We ran r²SCAN on the (101) surface of Ti3Mo2Zn (P4/mmm) (12.0 Å film) and found that its surface energy per unit area is 2.36 J/m2.
We ran HSE on the (110) tetragonal Fe4MgRh5 surface (P4/mmm, No. 123) (6.3 Å thick film) (remark: doubtful: it includes the strain energy of another functional's geometry) and found that its surface energy per unit area is 2.12 J/m2.